DFT results

Calculations on the Sc_{Pt} defect in 1T-PtSe2 (#164) (substituted fraction x = 1/9) with hybrid DFT (HSE06) yield an electronic density of states near the Fermi level (within about 0.4 eV) of 0.142 states/eV per atom.
With DFT-PBEsol, we obtain for the (100) face of Ru3W (#139) (3.8 Å thick film) an electronic density of states near the Fermi level (within about 0.2 eV) of 1.666 states/eV per atom.
Calculations on the (101) face of AlBaSiF (#129) (11.5 Å thick film) with HSE12+SOC yield a calculated smallest valence-to-conduction band gap at the same k-point of 0.417 eV.
With SevenNet-l3i5 (machine-learned potential), we obtain for Al3Cu2Au (#123) a mean atomic volume of 15 Å^3/atom.